Formula	System	Theory	Remark	Result
near-interfacial V_O defect with one F atom added, a-Al2O3 on a-InGaZnO4	d_int = 5.1 Å (in a-Al2O3, from interface #1)	hybrid DFT (HSE06)	one site in one model	total spin magnetization in charge state +1 0.00 μB; nearest-neighbor distance of the F atom, to Al, charge state +1 1.786 Å; Q(F) from IAO analysis, charge state +1 -0.47 e
Ga dangling bond (backed by three N) with Ge in place of the Ga near the interface of SiO2 on the polar faces of GaN	at a depth of 0.7 Å in GaN, measured from interface 1 between its Ga face (0001) and SiO2	hybrid DFT (HSE06)	one site in one model	total spin magnetization in charge state +1 1 μB; nearest-neighbor distance of the Ge atom, to N, charge state +1 1.873 Å; Q(Ge) from IAO analysis, charge state +1 1.01 e; Hirshfeld spin population of the most spin-polarized atom, Ge, charge state +1 0.53 μB
Hf substitutional at the W site of freestanding single-layer 2H-WS2	-	hybrid DFT (HSE06)	the spin is unsure; such sites, shapes and spins missed their lab check	total spin moment, charge state +1 1 μB
H_i at the Si3N4/Al0.25Ga0.75N interface for both polarities of Al0.25Ga0.75N	1.7 Å into the amorphous Si3N4 from interface 1, the metal face, (0001), of Al0.25Ga0.75N against Si3N4, bonded to 1 N at charge +1, bonded to 1 Ga at charge -1	hybrid DFT (HSE06)	one site in one model	total spin magnetization in charge state -1 0.00 μB; nearest-neighbor distance of the H atom, to Ga, charge state -1 1.55 Å; Q(H) from IAO analysis, charge state -1 -0.15 e
V_O near the GeO2/Ge(001) interface	z = 2.5 Å into a-GeO2 (z = 0 at interface 2), bonding neighbors: 2 Ge	hybrid DFT (HSE06)	one site in one model	total spin magnetization in charge state +2 0.00 μB; nearest Ge–Ge spacing across the vacancy for q = +2 4.77 Å
C_S in free-standing monolayer 1T-ZrS2	-	hybrid DFT (HSE06)	the same atoms are lower as another defect; such sites, shapes and spins missed their lab check	total spin moment, charge state +2 0.0 μB; d_min(C–S) in charge state +2 1.87 Å; Bader partial charge on the C atom, cell charge +2 -1.01 e; total spin moment, charge state +1 1 μB; d_min(C–S) in charge state +1 1.78 Å; Bader partial charge on the C atom, cell charge +1 -1.14 e
free-standing GaS monolayer with an Sn adatom	-	hybrid DFT (HSE06)	such sites, shapes and spins missed their lab check	total spin moment, charge state +2 0.0 μB; d_min(Sn–S) in charge state +2 2.70 Å; Sn height above the top atomic layer in charge state +2 1.81 Å; Bader partial charge on the Sn atom, cell charge +2 1.21 e; total spin moment, charge state +1 1 μB; d_min(Sn–S) in charge state +1 2.75 Å
O vacancy in the vicinity of the a-SiO2/a-Hf0.5Zr0.5O2 interface	z = 5.6 Å into a-Hf0.5Zr0.5O2 (z = 0 at interface 1), bonding neighbors: 3 Zr	hybrid DFT (HSE06)	one site in one model	total spin magnetization in charge state -1 1 μB; nearest Zr–Zr spacing across the vacancy for q = -1 2.97 Å; Hirshfeld spin population of the most spin-polarized atom, Zr, charge state -1 0.43 μB
a Si dangling bond (backed by two Si and one O) with added F near the interface of HfO2/nitrided SiO2 on Si(001)	0.4 Å into the Si from interface 1, the upper (001) face of Si against SiO2	hybrid DFT (HSE06)	one site in one model	total spin magnetization in charge state 0 0.00 μB; nearest-neighbor distance of the F atom, to Si, charge state 0 1.59 Å; Q(F) from IAO analysis, charge state 0 -0.53 e
Ag on Pd's site in free-standing monolayer PdSe2 (pentagonal)	-	hybrid DFT (HSE06)	such sites, shapes and spins missed their lab check	total spin moment, charge state -1 0.0 μB; d_min(Ag–Se) in charge state -1 2.67 Å; Bader partial charge on the Ag atom, cell charge -1 0.34 e
F-decorated Si dangling-bond defect (two Si-Si back bonds, one Si-O back bond) close to the Si(001)-HfO2 interface	depth 0.5 Å in the Si, upper (001) face against HfO2, interface 1	hybrid DFT (HSE06)	one site in one model	total spin magnetization in charge state 0 0.00 μB; nearest-neighbor distance of the F atom, to Si, charge state 0 1.604 Å; Q(F) from IAO analysis, charge state 0 -0.53 e
Ga vacancy near the interface of Al2O3 on GaN(0001)	1.6 Å into the GaN from interface 2 (N-face (000-1) GaN against Al2O3), site bonded to 4 N	hybrid DFT (HSE06)	one site in one model; the defect moves or rebonds away from this site	total spin magnetization in charge state +1 0.00 μB; nearest N–N spacing across the vacancy for q = +1 1.13 Å
S on Se's site in free-standing monolayer GaSe	-	hybrid DFT (HSE06)	such sites, shapes and spins missed their lab check	total spin moment, charge state +1 1 μB; d_min(S–Ga) in charge state +1 2.34 Å; Bader partial charge on the S atom, cell charge +1 -0.91 e; total spin moment, charge state 0 0.0 μB; d_min(S–Ga) in charge state 0 2.35 Å; Bader partial charge on the S atom, cell charge 0 -0.93 e
O vacancy decorated with H and F near the interface of amorphous HfO2 on amorphous In2O3	d_int = 0.0 Å (in a-HfO2, from interface #1)	hybrid DFT (HSE06)	one site in one model	total spin magnetization in charge state +2 0.00 μB
regular Si-Si bond with added H and OH near the interface of nitrided SiO2 on Si(001)	z = 1.2 Å into Si, with z = 0 at interface 1	hybrid DFT (HSE06)	one site in one model	total spin magnetization in charge state 0 0.00 μB
near-interfacial H_i defect in an a-Al2O3/a-SiO2 stack	z = 5.1 Å into a-SiO2 (z = 0 at interface 1), nearest bonded atoms 1 O at q = +1 and 1 Si at q = -1	hybrid DFT (HSE06)	one site in one model; its depth differs with its charge	total spin magnetization in charge state -1 0.00 μB; nearest-neighbor distance of the H atom, to Si, charge state -1 1.465 Å; Q(H) from IAO analysis, charge state -1 -0.18 e
one Ru atom inserted into a silicon-rich a-SiN:H network containing 13% hydrogen	charge state +2, averaged over the lowest-energy site in each cell	DFT (r2SCAN)	the glass is a bond-switching model	M_tot 0 μB
model 2 of an O vacancy with added 2 H near the a-SiO2/a-InGaZnO4 interface	d_int = 1.7 Å (in a-SiO2, from interface #1)	hybrid DFT (HSE06)	one site in one model; the passivant doesn't stay bonded at the defect; its depth differs with its charge	total spin magnetization in charge state +4 0.00 μB
an adatom of Ge on free-standing monolayer 2H-MoS2	-	hybrid DFT (HSE06)	such sites, shapes and spins missed their lab check	total spin moment, charge state -1 1 μB; d_min(Ge–S) in charge state -1 2.37 Å; Ge height above the top atomic layer in charge state -1 1.89 Å; Bader partial charge on the Ge atom, cell charge -1 0.46 e
free-standing graphene with a single C vacancy	in a periodic sheet of 71 atoms	rev-vdW-DF2 on r2SCAN+rVV10 geometries	-	net spin magnetisation 1.85 μB
Se vacancy with added 2 H near the interface of amorphous HfO2 on monolayer WSe2	z = 1.6 Å into the WSe2 monolayer, with z = 0 at interface 1	HSE06+D3(BJ)	one site in one model	total spin magnetization in charge state +2 0.00 μB
Mg on Mo's site in free-standing monolayer 2H-MoTe2	-	hybrid DFT (HSE06)	the spin is unsure; may be a broken-symmetry spin state; such sites, shapes and spins missed their lab check	total spin moment, charge state -2 2 μB
interstitial H near the interface of HfO2/SiO2 on Si0.75Ge0.25(001) strained to Si	1.0 Å into the Si0.75Ge0.25 from interface 1, the upper (001) face of Si0.75Ge0.25 against SiO2, bonded to 2 Si at charge +1, bonded to 1 Si at charge -1	hybrid DFT (HSE06)	one site in one model	total spin magnetization in charge state 0 1 μB; nearest-neighbor distance of the H atom, to Si, charge state 0 1.545 Å; Q(H) from IAO analysis, charge state 0 -0.18 e; Hirshfeld spin population of the most spin-polarized atom, Si, charge state 0 0.31 μB
Ti substitutional at the Se site of freestanding single-layer 2H-MoSe2	-	hybrid DFT (HSE06)	such sites, shapes and spins missed their lab check	total spin moment, charge state +1 1 μB; d_min(Ti–Mo) in charge state +1 2.58 Å; Bader partial charge on the Ti atom, cell charge +1 1.18 e; total spin moment, charge state 0 0.0 μB; d_min(Ti–Mo) in charge state 0 2.58 Å; Bader partial charge on the Ti atom, cell charge 0 1.15 e